Task: estimate the GGA-PBEsol result for the Sc₃Hf₂ZrN₆(010) surface [C2/m, no. 12] (9.5 Å film).
Answer: surface energy per unit area 3.21 J/m²

Q: What does GGA-PBEsol give for RuWO₅ [Pmma, no. 51] (remark: without LO-TO splitting)?
A: The highest phonon wavenumber at q = 0 (without LO–TO splitting) is 940 cm⁻¹.

Q: What does SevenNet-l3i5 (machine-learned potential) give for W2Mo2NbCrC6 [Cm]?
A: The formation energy per atom is -0.10 eV per atom.

Task: estimate the MACE-MPA-0 (machine-learned potential) result for the ZrPdAg(110) surface [I4mm, no. 107] (12.3 Å film).
Answer: surface energy per unit area 1.29 J/m²

Task: estimate the PET-OMAD-S (machine-learned potential) result for the Rb₂MoO₂S₂(001) surface [C2/c, no. 15] (8.4 Å film).
Answer: surface energy per unit area 0.12 J/m²

Task: estimate the r²SCAN result for Pt substituting for Cu in MgCu4Bi [F-43m] (1 in 16).
Answer: density of states N(E) averaged over approximately E_F ± 0.4 eV 0.319 states/eV per atom

Q: What does r²SCAN give for the NbW₂(100) surface [Cmmm, no. 65] (6.4 Å film)?
A: The nearest-neighbor distance averaged over all atoms is 2.590 Å, the slab thickness between the outermost nuclei is 4.931 Å and the minimum distance between any two atoms is 2.520 Å.

Q: What does r2SCAN+rVV10 give for a neutral F vacancy (site 2 of 3) in Mn3ZnF8 [C222] (36-atom cell, from the pure elements) (remark: not the ground state)?
A: The formation energy E_f is 5.75 eV.

Q: What does LDA give for ZrIrCu [Cmcm, no. 63] (remark: doubtful: it includes the strain energy of another functional's geometry)?
A: The formation energy per atom is -0.55 eV per atom.

Q: What does GGA-PBEsol give for a neutral Sc-on-Mo antisite in ScMo₂Fe₉ [R-3m, no. 166] (36-atom cell)?
A: The density of states N(E) averaged over approximately E_F ± 0.4 eV is 1.235 states/eV per atom, the spin polarisation near the Fermi level is -3.12 %, the total spin moment per cell is 28.87 Bohr magnetons and the largest on-site spin moment is 1.669 Bohr magnetons.

Q: What does PET-OMAD-S (machine-learned potential) give for CsRbPb₂Bi₂ [Imm2, no. 44]?
A: The formation energy per atom is -0.29 eV per atom.

Task: estimate the GGA-PBEsol result for Pt₄In [C2/c, no. 15] (remark: doubtful: it relaxed to a cell whose proportions differ from the given one's by over 8%).
Answer: density of states N(E) averaged over approximately E_F ± 0.4 eV 0.626 states/eV per atom

Q: What does HISS give for the Co₅Si(110) surface [P4/mmm, no. 123] (5.4 Å film)?
A: The computed electronic band gap is 0.00 eV.

Q: What does HSE give for Mg2Sc2Cu [I4/mmm]?
A: The density of states N(E) averaged over approximately E_F ± 0.2 eV is 0.402 states/eV per atom.

Task: estimate the HSE12 result for Ti replacing Hf (8-fold site) in Hf₅Ir₃ [P6₃/mcm, no. 193] (1 in 20).
Answer: density of states N(E) averaged over approximately E_F ± 0.4 eV 0.641 states/eV per atom

Q: What does TM give for a neutral Ag vacancy defect in Pd₅Ag₄ [I4/mmm, no. 139] (27-atom cell, Ag-rich) (remark: doubtful: it includes the strain energy of another functional's geometry)?
A: The formation energy E_f is 1.88 eV.